{"compound": "orthorhombic Cd4S3Te", "space_group": "Pmm2", "method": "GGA-PBE", "remark": "doubtful", "hole mass (harmonic mean over directions) [m_e]": 0.516}
{"compound": "Cu3AgCl4", "space_group": "P-43m", "method": "revPBE", "hole mass (harmonic mean over directions) [m_e]": 1.238, "shear modulus (Hill average) [GPa]": 3.97, "Young's modulus (Hill average) [GPa]": 11.55, "highest zone-centre vibration of the computed cell [cm⁻¹]": 212.4, "energy of mixing from CuCl and AgCl in the F-43m structure [meV/atom]": 9.251, "Poisson's ratio (Hill average)": 0.454}
{"compound": "monoclinic K4SnSiO6", "space_group": "P2_1/m", "method": "r²SCAN", "remark": "doubtful", "hole mass (harmonic mean over directions) [m_e]": 1.887, "energy of mixing from K2SnO3 and K2SiO3 in the Pnma structure [meV/atom]": 37.14}
{"compound": "KO4Br", "space_group": "I41/a", "method": "RPBE", "hole mass (harmonic mean over directions) [m_e]": 6.438}
{"compound": "Ga3Al2BAsSb5", "space_group": "Cm", "method": "RPBE", "remark": "doubtful: the gap is so narrow that the bands may be inverted", "hole mass (harmonic mean over directions) [m_e]": 0.094}
{"compound": "monoclinic HfTiN2Br2", "space_group": "P2_1/m", "method": "optB88-vdW", "remark": "doubtful", "hole mass (harmonic mean over directions) [m_e]": 0.535}
{"compound": "rhombohedral BN", "system": "isolated sheet, 2 layers", "method": "r²SCAN+rVV10", "hole mass (harmonic mean over directions) [m_e]": 1.440}
{"compound": "Sn2GeC3N8", "space_group": "Pm", "method": "GGA-PBE", "remark": "doubtful", "hole mass (harmonic mean over directions) [m_e]": 4.982}
{"compound": "GaAl3Sb3As", "space_group": "Pm", "method": "WC", "hole mass (harmonic mean over directions) [m_e]": 0.169}
{"compound": "monoclinic ZnCd3S3Se", "space_group": "Cm", "method": "GGA-PBEsol", "hole mass (harmonic mean over directions) [m_e]": 0.293, "energy of mixing from Zn4S3Se and Cd4S3Se in the Cm structure [meV/atom]": 14.63}
{"compound": "monoclinic MgZnCdO3", "space_group": "Cm", "method": "mBJ", "hole mass (harmonic mean over directions) [m_e]": 1.258}
{"compound": "monoclinic AlInGa2SbAs3", "space_group": "Pm", "method": "r²SCAN", "hole mass (harmonic mean over directions) [m_e]": 0.129, "energy of mixing from AlInGa2Sb4 and AlInGa2As4 in the Pm structure [meV/atom]": 3.990}
{"compound": "monoclinic In2GaAl3P6", "space_group": "Cm", "method": "GGA-PBE", "hole mass (harmonic mean over directions) [m_e]": 0.257, "shear modulus (Hill average) [GPa]": 41.42, "Young's modulus (Hill average) [GPa]": 104.5, "highest zone-centre vibration of the computed cell [cm⁻¹]": 408.9, "energy of mixing from GaAlP2 and InAlP2 in the R3m structure [meV/atom]": -1.228, "Poisson's ratio (Hill average)": 0.262}
{"compound": "KRbSn2O3", "space_group": "R-3m", "method": "GGA-PBE", "hole mass (harmonic mean over directions) [m_e]": 0.248, "shear modulus (Hill average) [GPa]": 19.17, "Young's modulus (Hill average) [GPa]": 45.33, "elastic constant C11 [GPa]": 72.53, "elastic constant C12 [GPa]": 20.25, "elastic constant C13 [GPa]": 4.16}
{"compound": "rhombohedral MgZnGe2O6", "space_group": "R3", "method": "AM05", "hole mass (harmonic mean over directions) [m_e]": 2.563}
{"compound": "Ti2N2O", "space_group": "Cmc21", "method": "WC", "remark": "doubtful", "hole mass (harmonic mean over directions) [m_e]": 1.737}